Calculated properties

crystal & symmetry & system & theory & theoretical band gap [eV] \\
\hline
VWRhAg & Pmmm & - & DFT-HSE06 & 0.0 \\
NaNO3 & Pmmn & - & DFT-HSE06 & 4.8 \\
KAlS2 & I-42d & - & DFT (LDA) & 3.6 \\
InAl4P3As2 & R3m & at 3 GPa & DFT-PBEsol & 1.0 \\